Calculated properties

Task: estimate the PET-MAD-S 1.6+D3(BJ) (machine-learned potential) result for ordered Mg₀.₅Zn₀.₅O (space group #115) (ε_biax = +2.4% in the (100) plane, all other strains zero).
Answer: total energy per atom referenced to zero strain 12.65 meV atom⁻¹ and mean in-plane stress (negative in compression) 6.909 GPa

Q: What does LDA give for Mg3SeTe2 (space group Imm2) (+3% uniaxial strain along [100])?
A: The total energy per atom referenced to zero strain is 2.954 meV atom⁻¹ and the σ (uniaxial, tension positive) is 1.050 GPa.

Q: What does r²SCAN give for GeSi₅ (space group #8) ((001) biaxial strain, ε = +1.2%)?
A: The total energy per atom referenced to zero strain is 3.871 meV atom⁻¹ and the mean in-plane stress (negative in compression) is 2.345 GPa.

Task: estimate the GFN1-xTB (tight binding) result for W4SeS7 (space group R3m) (+0.5% biaxial strain in the (0001) plane).
Answer: total energy per atom referenced to zero strain 0.616 meV atom⁻¹ and mean in-plane stress (negative in compression) 1.142 GPa

Task: estimate the MACE-MPA-0 (machine-learned potential) result for Ag2Ni3Sn2 (space group C2/m) (-3.6% biaxial strain in the (001) plane).
Answer: total energy per atom referenced to zero strain 9.284 meV atom⁻¹ and mean in-plane stress (negative in compression) -2.097 GPa

Q: What does PET-OMat-S (machine-learned potential) give for L12 GaFe₃ (space group #221) (ε_[001] = -2.4%, uniaxial)?
A: The total energy per atom referenced to zero strain is 1.014 meV atom⁻¹ and the σ (uniaxial, tension positive) is -1.095 GPa.

Task: estimate the GFN1-xTB (tight binding) result for ordered Si₀.₅Ge₀.₂₅Sn₀.₂₅ (space group #115) (ε_[001] = -1%, uniaxial).
Answer: total energy per atom referenced to zero strain 0.398 meV atom⁻¹ and σ (uniaxial, tension positive) -0.540 GPa

Task: estimate the SevenNet-l3i5+D3(BJ) (machine-learned potential) result for In3GaSe3S (space group P3m1) (+0.75% biaxial strain in the (0001) plane).
Answer: total energy per atom referenced to zero strain 0.917 meV atom⁻¹ and mean in-plane stress (negative in compression) 0.680 GPa

Q: What does PET-MAD-S 1.6 (machine-learned potential) give for SnPbSSe (space group #160) ((0001) biaxial strain, ε = -0.8%)?
A: The total energy per atom referenced to zero strain is 0.762 meV atom⁻¹ and the mean in-plane stress (negative in compression) is -0.554 GPa.

Task: estimate the MACE-MPA-0 (machine-learned potential) result for a two-dimensional structure of Bi₂Te₂Se (strained +0.8% along both in-plane axes).
Answer: total energy per atom referenced to zero strain 0.901 meV atom⁻¹ and average in-plane stress σ2D (+ tensile, − compressive) 0.537 N/m

Task: estimate the GGA-PBEsol result for Ir₃La (space group #166) ((0001) biaxial strain, ε = +0.8%).
Answer: total energy per atom referenced to zero strain 2.636 meV atom⁻¹ and mean in-plane stress (negative in compression) 2.888 GPa

Q: What does GGA-PBEsol give for ScLiS₂ (space group #166) ((0001) biaxial strain, ε = -3%)?
A: The total energy per atom referenced to zero strain is 16.24 meV atom⁻¹ and the mean in-plane stress (negative in compression) is -5.204 GPa.

Q: What does MACE-MPA-0 (machine-learned potential) give for TiVCo2Si2 (space group P21/m) (-2% biaxial strain in the (001) plane)?
A: The total energy per atom referenced to zero strain is 8.855 meV atom⁻¹ and the mean in-plane stress (negative in compression) is -5.686 GPa.

Q: What does PET-OMat-S (machine-learned potential) give for Ti₂CN (space group #25) (ε_biax = +2.4% in the (100) plane, all other strains zero)?
A: The total energy per atom referenced to zero strain is 17.66 meV atom⁻¹ and the mean in-plane stress (negative in compression) is 10.73 GPa.

Task: estimate the MACE-MPA-0 (machine-learned potential) result for Na₂Cs₂Sb₂O₅ (space group #8) ((010) biaxial strain, ε = +2%).
Answer: total energy per atom referenced to zero strain 2.036 meV atom⁻¹ and mean in-plane stress (negative in compression) 0.617 GPa

Task: estimate the PET-OMat-S (machine-learned potential) result for Ba₈Sb₄OH₂ (space group #139) (ε_biax = +2.4% in the (001) plane, all other strains zero).
Answer: total energy per atom referenced to zero strain 9.329 meV atom⁻¹ and mean in-plane stress (negative in compression) 1.637 GPa

Task: estimate the r²SCAN result for YScIn2N4 (space group Cm) (+4.5% shear strain between [001] and [010]).
Answer: total energy per atom referenced to zero strain 9.114 meV atom⁻¹ and shear stress σs 5.025 GPa

Q: What does PET-OMAD-S (machine-learned potential) give for half-Heusler BiNiY (ε_biax = +3% in the (001) plane, all other strains zero)?
A: The total energy per atom referenced to zero strain is 24.19 meV atom⁻¹ and the mean in-plane stress (negative in compression) is 5.456 GPa.

Task: estimate the GGA-PBEsol result for In₂Sc₂YN₅ (space group #44) (ε_biax = +1.6% in the (001) plane, all other strains zero).
Answer: total energy per atom referenced to zero strain 8.711 meV atom⁻¹ and mean in-plane stress (negative in compression) 6.816 GPa

Task: estimate the SevenNet-0 (machine-learned potential) result for epsilon-iron monosilicide (-4.5% strain along the [111] axis, no transverse cell relaxation).
Answer: total energy per atom referenced to zero strain 20.73 meV atom⁻¹ and σ (uniaxial, tension positive) -14.60 GPa

Task: estimate the GGA-PBEsol result for Cd2STe (space group R3m) (+3% uniaxial strain along [1-100], other dimensions held).
Answer: total energy per atom referenced to zero strain 5.100 meV atom⁻¹ and σ (uniaxial, tension positive) 2.080 GPa

Q: What does PET-OMAD-S (machine-learned potential) give for a two-dimensional structure of ZrSnSe₂Te₂ (strained +2.4% along both in-plane axes)?
A: The total energy per atom referenced to zero strain is 8.672 meV atom⁻¹ and the average in-plane stress σ2D (+ tensile, − compressive) is 1.246 N/m.

Task: estimate the GGA-PBE result for Ag2ZnSnS4 (space group I-42m) (+5.4% shear strain between [110] and [001]).
Answer: total energy per atom referenced to zero strain 5.441 meV atom⁻¹ and shear stress σs 1.367 GPa

Q: What does GGA-PBE give for BTO (space group #6) (ε_biax = +1.5% in the (001) plane, all other strains zero)?
A: The total energy per atom referenced to zero strain is 5.230 meV atom⁻¹ and the mean in-plane stress (negative in compression) is 3.378 GPa.